Computed values

compound, space group, theory, result
Ba2Au4ZnSn3, P-4m2, r2SCAN, imaginary part of the interband dielectric function at 3 eV 9.1; imaginary part of the interband dielectric function at 5 eV 6.1
Ag2Sb3S6, C2/m, r2SCAN, imaginary part of the interband dielectric function at 0.5 eV 13; imaginary part of the interband dielectric function at 0.75 eV 3.1; imaginary part of the interband dielectric function at 1 eV 1.6; imaginary part of the interband dielectric function at 1.25 eV 2.3; imaginary part of the interband dielectric function at 1.5 eV 6.5; imaginary part of the interband dielectric function at 2 eV 8.5
CaPd2Cu3, P6/mmm, r2SCAN, imaginary part of the interband dielectric function at 0.5 eV 43; imaginary part of the interband dielectric function at 0.75 eV 35; imaginary part of the interband dielectric function at 1 eV 30; imaginary part of the interband dielectric function at 1.25 eV 25; imaginary part of the interband dielectric function at 1.5 eV 18; imaginary part of the interband dielectric function at 2 eV 12
Cu2Au2Sn, P4/mbm, r2SCAN, imaginary part of the interband dielectric function at 0.5 eV 105; imaginary part of the interband dielectric function at 0.75 eV 85; imaginary part of the interband dielectric function at 1 eV 62; imaginary part of the interband dielectric function at 1.25 eV 37; imaginary part of the interband dielectric function at 1.5 eV 21; imaginary part of the interband dielectric function at 2 eV 16
CaMgIn, Pnma, r2SCAN, imaginary part of the interband dielectric function at 0.5 eV 56; imaginary part of the interband dielectric function at 0.75 eV 39; imaginary part of the interband dielectric function at 1 eV 24; imaginary part of the interband dielectric function at 1.25 eV 23; imaginary part of the interband dielectric function at 1.5 eV 25; imaginary part of the interband dielectric function at 2 eV 20
Zr5Ir, C2/m, r2SCAN, imaginary part of the interband dielectric function at 0.5 eV 86; imaginary part of the interband dielectric function at 0.75 eV 55; imaginary part of the interband dielectric function at 1 eV 44; imaginary part of the interband dielectric function at 1.25 eV 33; imaginary part of the interband dielectric function at 1.5 eV 28; imaginary part of the interband dielectric function at 2 eV 23
Fe2MnGa, I4/mmm, r2SCAN, imaginary part of the interband dielectric function at 3 eV 12; imaginary part of the interband dielectric function at 5 eV 6.7
Zn5Al, Cmmm, r2SCAN, imaginary part of the interband dielectric function at 3 eV 14; imaginary part of the interband dielectric function at 5 eV 1.6
Ba2AuGa2, C2/c, r2SCAN, imaginary part of the interband dielectric function at 0.5 eV 36; imaginary part of the interband dielectric function at 0.75 eV 37; imaginary part of the interband dielectric function at 1 eV 31; imaginary part of the interband dielectric function at 1.25 eV 23; imaginary part of the interband dielectric function at 1.5 eV 21; imaginary part of the interband dielectric function at 2 eV 16
Y2Ni12Si7, P-6, r2SCAN, imaginary part of the interband dielectric function at 0.5 eV 94; imaginary part of the interband dielectric function at 0.75 eV 65; imaginary part of the interband dielectric function at 1 eV 45; imaginary part of the interband dielectric function at 1.25 eV 27; imaginary part of the interband dielectric function at 1.5 eV 22; imaginary part of the interband dielectric function at 2 eV 15
MnFeGa, I4mm, r2SCAN, imaginary part of the interband dielectric function at 0.5 eV 25; imaginary part of the interband dielectric function at 0.75 eV 19; imaginary part of the interband dielectric function at 1 eV 22; imaginary part of the interband dielectric function at 1.25 eV 20; imaginary part of the interband dielectric function at 1.5 eV 15; imaginary part of the interband dielectric function at 2 eV 15
Rh3Al5, Cmmm, r2SCAN, imaginary part of the interband dielectric function at 0.5 eV 46; imaginary part of the interband dielectric function at 0.75 eV 37; imaginary part of the interband dielectric function at 1 eV 24; imaginary part of the interband dielectric function at 1.25 eV 13; imaginary part of the interband dielectric function at 1.5 eV 12; imaginary part of the interband dielectric function at 2 eV 14
SrCu2Al, R3m, r2SCAN, imaginary part of the interband dielectric function at 0.5 eV 54; imaginary part of the interband dielectric function at 0.75 eV 42; imaginary part of the interband dielectric function at 1 eV 18; imaginary part of the interband dielectric function at 1.25 eV 11; imaginary part of the interband dielectric function at 1.5 eV 9.8; imaginary part of the interband dielectric function at 2 eV 7.4
CaZn4, Cmcm, r2SCAN, imaginary part of the interband dielectric function at 3 eV 6.1; imaginary part of the interband dielectric function at 5 eV 4.5
FeCo4Ir, P4/mmm, r2SCAN, imaginary part of the interband dielectric function at 0.5 eV 77; imaginary part of the interband dielectric function at 0.75 eV 57; imaginary part of the interband dielectric function at 1 eV 40; imaginary part of the interband dielectric function at 1.25 eV 27; imaginary part of the interband dielectric function at 1.5 eV 21; imaginary part of the interband dielectric function at 2 eV 15
Ni2PtZn, P4/mmm, r2SCAN, imaginary part of the interband dielectric function at 3 eV 11; imaginary part of the interband dielectric function at 5 eV 6.5
Hf3CBi2, Immm, r2SCAN+rVV10, imaginary part of the interband dielectric function at 0.5 eV 38; imaginary part of the interband dielectric function at 0.75 eV 30; imaginary part of the interband dielectric function at 1 eV 17; imaginary part of the interband dielectric function at 1.25 eV 12; imaginary part of the interband dielectric function at 1.5 eV 10; imaginary part of the interband dielectric function at 2 eV 14
aluminum (Al), R-3m, r2SCAN, imaginary part of the interband dielectric function at 3 eV 5.1; imaginary part of the interband dielectric function at 5 eV 1.2
PtGeTe4, C2/m, r2SCAN+rVV10, imaginary part of the interband dielectric function at 3 eV 11; imaginary part of the interband dielectric function at 5 eV 6.4
Sr3Zn2Al7, R-3m, r2SCAN, imaginary part of the interband dielectric function at 0.5 eV 45; imaginary part of the interband dielectric function at 0.75 eV 53; imaginary part of the interband dielectric function at 1 eV 47; imaginary part of the interband dielectric function at 1.25 eV 42; imaginary part of the interband dielectric function at 1.5 eV 36; imaginary part of the interband dielectric function at 2 eV 25
AcReH9, P63/mmc, r2SCAN, imaginary part of the interband dielectric function at 0.5 eV 0.45; imaginary part of the interband dielectric function at 0.75 eV 2.3; imaginary part of the interband dielectric function at 1 eV 3.8; imaginary part of the interband dielectric function at 1.25 eV 4.1; imaginary part of the interband dielectric function at 1.5 eV 2.9; imaginary part of the interband dielectric function at 2 eV 3.2
Zr4C2Bi, R-3m, r2SCAN, imaginary part of the interband dielectric function at 3 eV 11; imaginary part of the interband dielectric function at 5 eV 10
ZrPt5Sb, P4/mmm, r2SCAN, imaginary part of the interband dielectric function at 0.5 eV 76; imaginary part of the interband dielectric function at 0.75 eV 43; imaginary part of the interband dielectric function at 1 eV 28; imaginary part of the interband dielectric function at 1.25 eV 25; imaginary part of the interband dielectric function at 1.5 eV 28; imaginary part of the interband dielectric function at 2 eV 32
LaPd2Ga, Pnma, r2SCAN, imaginary part of the interband dielectric function at 3 eV 12; imaginary part of the interband dielectric function at 5 eV 6.7